Compound; System; Method; Remark; Out-of-plane electric field in the film (negative if it opposes the polarization) [MV/cm]
a shorted capacitor of wurtzite Al0.67Sc0.33N (0001) between Mo(110) electrodes; 8 cation planes thick, ordered alloy with zigzag chains of the rarer cation, bcc Mo strained to fit the film, abrupt single-domain model, with Pt in place of the metal of the electrode's first plane at its top interface, polarized toward the top interface; TASK on r²SCAN+rVV10 geometries; "not checked against measurements; an electrode reconstructed"; 3.7
shorted capacitor of wurtzite Al0.67Sc0.33N (0001) on Ti-ended TiN(111) and under W(110); 8 cation planes thick, ordered alloy with zigzag chains of the rarer cation, rock-salt TiN and bcc W strained to fit the film, abrupt single-domain model, polarized away from the top interface; r²SCAN+rVV10; "not checked against measurements; the bottom electrode is strained by up to 5.6%"; 4.4
polar Pca2_1 Hf0.5Zr0.5O2(001) slab between the (110) faces of two molybdenum electrodes shorted together; 8 cation planes thick, ordered alloy, bcc Mo strained to fit the film, abrupt single-domain model, polarization counted from cubic fluorite, with 1/2 O removed and 1/2 F added for each outermost cation at its top interface, polarized away from the top interface; LDA on r²SCAN+rVV10 geometries; not checked against measurements; 0.2
capacitor at V = 0 (film: wurtzite Ga0.67Sc0.33N (0001), both electrodes: IrAl (001) with Al termination); film thickness: 8 cation planes, alloy order: zigzag minority-cation chains, electrodes: CsCl-type IrAl strained to the film, interfaces: abrupt, single domain; r²SCAN+rVV10; not checked against measurements; 7.1
a shorted capacitor of polar (Pca21) ZrO2 (111) between Ag(111) electrodes; 6 cation planes thick, fcc Ag strained to fit the film, abrupt single-domain model, polarization counted from cubic fluorite; TASK on r²SCAN+rVV10 geometries; "not checked against measurements; the electrode is strained by up to 6.2%"; -3.7
a shorted capacitor of wurtzite Al0.67Sc0.33N (0001) between W(110) electrodes; 8 cation planes thick, ordered alloy with zigzag chains of the rarer cation, bcc W strained to fit the film, abrupt single-domain model, with 2/3 N added for each outermost cation at its top interface, polarized toward the top interface; r²SCAN+rVV10; not checked against measurements; 6.3
shorted FeCAP made of (001)-oriented Pca21 Hf0.5Zr0.5O2 and (100)-oriented, oxygen-terminated IrO2 electrodes; 8 cation planes thick, ordered alloy, rutile IrO2 strained to fit the film, abrupt single-domain model, polarization counted from cubic fluorite, with 1 O removed for each outermost cation at its top interface, polarized away from the top interface; r²SCAN+rVV10; "not checked against measurements; an electrode reconstructed"; -5.0
shorted FeCAP made of (001)-oriented Pca21 Hf0.5Zr0.5O2 and (111)-oriented, tantalum-terminated TaN electrodes; ordered-alloy film 8 cation planes thick, rock-salt TaN strained to match it, abrupt single-domain model, polarization from the cubic fluorite reference, 1/2 fewer O per outermost cation at the top interface, P pointing away from the top interface; RPBE on r²SCAN+rVV10 geometries; "not checked against measurements; an electrode reconstructed"; 3.1
polar Pca2_1 HfO2(111) slab between the (0001) faces of two ruthenium electrodes shorted together; 6 cation planes thick, hcp Ru strained to fit the film, abrupt single-domain model, polarization counted from cubic fluorite, with 1/2 O removed and 1/2 F added for each outermost cation at its top interface, polarized away from the top interface; RPBE on r²SCAN+rVV10 geometries; not checked against measurements; 3.1
a shorted capacitor of polar (Pca21) Hf0.5Zr0.5O2 (001) between N-ended TiN(111) electrodes; 8 cation planes thick, ordered alloy, rock-salt TiN strained to fit the film, abrupt single-domain model, polarization counted from cubic fluorite, with 1/2 H added for each outermost cation at its top interface, polarized away from the top interface; PBEsol on r²SCAN+rVV10 geometries; "not checked against measurements; an electrode reconstructed"; 12.4
polar Pca2_1 HfO2(001) slab between the (111) faces of two platinum electrodes shorted together; 8 cation monolayers, single-domain state, abrupt contacts to face-centred cubic Pt strained onto the film, P defined relative to centrosymmetric cubic fluorite; self-consistent HSE06 on r²SCAN+rVV10 geometries; "not checked against measurements; the electrode is strained by up to 6.2%; an electrode reconstructed; a hybrid is unreliable in the metal"; 2.8
short-circuited Ag/PbZr0.5Ti0.5O3/Ag heterostructure (tetragonal P4mm film, all layers (001)-oriented); 16 cation planes thick, ending in (Zr,Ti)O2 below and PbO above, ordered alloy, fcc Ag strained to fit the film, single domain, polarized toward the top interface; LDA on r²SCAN+rVV10 geometries; "not checked against measurements; sensitive to the k-mesh"; -2.1
polar orthorhombic Hf0.5Zr0.5O2(111) thin film (space group Pca2_1) with platinum (111) top and bottom electrodes shorted together; 6 cation planes thick, ordered alloy, fcc Pt strained to fit the film, abrupt single-domain model, polarization counted from cubic fluorite, with 1 O added for each outermost cation at its top interface, polarized toward the top interface; LDA on r²SCAN+rVV10 geometries; "not checked against measurements; an electrode reconstructed"; 4.4
a shorted capacitor of tetragonal (P4mm) PbTiO3 (001) on SrO-ended SrRuO3(001) and under Al(001); 17 cation planes thick, ending in TiO2, cubic perovskite SrRuO3 and fcc Al strained to fit the film, abrupt single-domain model, polarized away from the top interface; RPBE on r²SCAN+rVV10 geometries; "not checked against measurements; an electrode reconstructed; carriers spilled into the film in r2SCAN+rVV10, so barriers and fields reflect a pinned band edge, not the interface"; -0.2
a shorted capacitor of polar (Pca21) Hf0.5Zr0.5O2 (001) between Si-ended CoSi2(001) electrodes; 8 cation planes thick, ordered alloy, fluorite-type CoSi2 strained to fit the film, abrupt single-domain model, polarization counted from cubic fluorite, with 1/2 O removed and 1/2 N added for each outermost cation at its top interface, polarized toward the top interface; TASK on r²SCAN+rVV10 geometries; "not checked against measurements; the electrode is strained by up to 5.1%"; 2.8
short-circuited Ir/KNbO3/Ir heterostructure (tetragonal P4mm film, all layers (001)-oriented); 16 cation planes thick, ending in NbO2 below and KO above, fcc Ir strained to fit the film, abrupt single-domain model, polarized toward the top interface; TASK on r²SCAN+rVV10 geometries; "not checked against measurements; sensitive to the k-mesh; a band edge is near the Fermi level in r2SCAN+rVV10, so carriers may spill into the film"; -0.8
a shorted capacitor of polar (Pca21) ZrO2 (111) between Au(111) electrodes; 6 cation planes thick, fcc Au strained to fit the film, abrupt single-domain model, polarization counted from cubic fluorite; PBEsol on r²SCAN+rVV10 geometries; "not checked against measurements; the electrode is strained by up to 6.8%; an electrode reconstructed"; -1.9
polar orthorhombic Hf0.5Zr0.5O2(111) thin film (space group Pca2_1) with iridium (111) top and bottom electrodes shorted together; 6 cation planes thick, ordered alloy, fcc Ir strained to fit the film, abrupt single-domain model, polarization counted from cubic fluorite, with 1/2 F added for each outermost cation at its top interface, polarized toward the top interface; TASK on r²SCAN+rVV10 geometries; not checked against measurements; 2.1
polar Pca2_1 Hf0.5Zr0.5O2(111) slab between the (0001) faces of two ruthenium electrodes shorted together; 6 cation planes thick, ordered alloy, hcp Ru strained to fit the film, abrupt single-domain model, polarization counted from cubic fluorite, with Sc in place of all the outermost cations and 1/2 O removed for each outermost cation at its top interface, polarized away from the top interface; RPBE on r²SCAN+rVV10 geometries; not checked against measurements; -1.4
shorted FeCAP made of (001)-oriented Pca21 HfO2 and (111)-oriented, titanium-terminated TiN electrodes; 8 cation planes thick, rock-salt TiN strained to fit the film, abrupt single-domain model, polarization counted from cubic fluorite, with 1 O removed for each outermost cation at its top interface, polarized toward the top interface; r²SCAN+rVV10; not checked against measurements; -4.2
wurtzite Al0.67Sc0.33N(0001) capacitor with short-circuited Nb(111) electrodes; 8-cation-layer monodomain film, minority cations ordered in zigzag chains, sharp interfaces, bcc Nb electrodes strained to the film lattice; RPBE on r²SCAN+rVV10 geometries; "not checked against measurements; the electrode is strained by up to 5.3%"; -1.3
a shorted capacitor of polar (Pca21) HfO2 (001) between Mo(110) electrodes; 8 cation planes thick, bcc Mo strained to fit the film, abrupt single-domain model, polarization counted from cubic fluorite, with 1/2 O added for each outermost cation at its top interface, polarized away from the top interface; r²SCAN+rVV10; not checked against measurements; 3.6
shorted capacitor of wurtzite AlN (0001) on Pt(111) and under Ti-ended TiN(111); 8 cation planes thick, fcc Pt and rock-salt TiN strained to fit the film, abrupt single-domain model, polarized toward the top interface; RPBE on r²SCAN+rVV10 geometries; "not checked against measurements; an electrode reconstructed"; -4.5
polar orthorhombic Hf0.5Zr0.5O2(001) thin film (space group Pca2_1) with niobium (001) top and bottom electrodes shorted together; MFM stack with abrupt interfaces, single-domain ordered-alloy FE of 8 cation layers, BCC niobium strained to the FE lattice, P counted from nonpolar cubic fluorite; PBEsol on r²SCAN+rVV10 geometries; not checked against measurements; -1.5
a shorted capacitor of wurtzite Al0.67Sc0.33N (0001) on Pt(111) and under Nb-ended NbN(111); 8 cation planes thick, ordered alloy with zigzag chains of the rarer cation, fcc Pt and rock-salt NbN strained to fit the film, abrupt single-domain model, polarized away from the top interface; r²SCAN+rVV10; "not checked against measurements; the top electrode is strained by up to 5.0%"; 5.8
a shorted capacitor of polar (Pca21) Hf0.5Zr0.5O2 (001) between W(110) electrodes; 8 cation planes thick, ordered alloy, bcc W strained to fit the film, abrupt single-domain model, polarization counted from cubic fluorite, with 1/2 O removed and 1/2 F added for each outermost cation at its top interface, polarized toward the top interface; LDA on r²SCAN+rVV10 geometries; not checked against measurements; 1.7
wurtzite-type ZnO(0001) layer contacted on both sides by grounded NiAl(110) electrodes; single-domain film of 8 cation layers, abrupt interfaces, CsCl-type NiAl coherently strained to the film; RPBE on r²SCAN+rVV10 geometries; "not checked against measurements; carriers spilled into the film in r2SCAN+rVV10, so barriers and fields reflect a pinned band edge, not the interface"; 5.4
(001)-oriented ferroelectric KNbO3 film (P4mm) sandwiched between short-circuited ruthenium-terminated RuAl(001) electrodes; 16 cation planes, NbO2/KO terminated (bottom/top), CsCl-type RuAl electrodes strained to the film, abrupt monodomain model, P pointing toward the top interface; LDA on r²SCAN+rVV10 geometries; "not checked against measurements; the electrode is strained by up to 5.8%; sensitive to the k-mesh; carriers spilled into the film in r2SCAN+rVV10, so barriers and fields reflect a pinned band edge, not the interface"; -2.0
wurtzite Al0.86B0.14N(0001) capacitor with short-circuited W(111) electrodes; 8-cation-layer monodomain film, minority cations ordered in zigzag chains, sharp interfaces, bcc W electrodes strained to the film lattice; PBEsol on r²SCAN+rVV10 geometries; not checked against measurements; -3.6
polar Pca2_1 ZrO2(111) slab between the (0001) faces of two ruthenium electrodes shorted together; 6 cation planes thick, hcp Ru strained to fit the film, abrupt single-domain model, polarization counted from cubic fluorite, with 1/2 O removed and 1/2 F added for each outermost cation at its top interface, polarized away from the top interface; RPBE on r²SCAN+rVV10 geometries; not checked against measurements; 2.9
shorted FeCAP made of (001)-oriented Pca21 ZrO2 and (0001)-oriented, molybdenum-terminated MoN electrodes; monodomain ferroelectric 8 cation layers thick, NiAs-phase MoN strained to be commensurate with it, sharp interfaces, zero of polarization at cubic fluorite; PBEsol on r²SCAN+rVV10 geometries; "not checked against measurements; the electrode is strained by up to 7.6%"; 5.0
(001)-oriented ferroelectric PbZr0.5Ti0.5O3 film (P4mm) sandwiched between short-circuited rhodium-terminated RhAl(001) electrodes; 17 cation planes thick, ending in (Zr,Ti)O2, ordered alloy, CsCl-type RhAl strained to fit the film, abrupt single-domain model; RPBE on r²SCAN+rVV10 geometries; "not checked against measurements; the electrode is strained by up to 5.2%; carriers spilled into the film in r2SCAN+rVV10, so barriers and fields reflect a pinned band edge, not the interface"; -4.0